Simulation summary

Crystal & Case & Theory & Remark & Result \\
\hline
amorphous InGaZnO$_{4}$ surface at a coverage of 6.9 OH per nm² & F atom (bonded to Ga and Zn of the surface) of reacted F2 (split into F (on Ga and Zn) and F (on Ga)), adsorbate coverage of 0.86 per nm² & r²SCAN+rVV10 & one small patch, and a learned potential made the glass; the surface is metastable, as it has a lower form; other products may be lower & adsorbate–substrate bond distance d(F–Ga) 1.97 Å; adsorbate–substrate bond distance d(F–Zn) 2.09 Å; height above the topmost non-hydrogen atom of the adsorbate-free surface -0.2 Å \\
gaseous gallium trifluoride (GaF3) & F atom (bonded to Ga; one of 3 alike), single molecule in vacuum & r²SCAN+rVV10 & - & r(F-Ga) 1.72 Å \\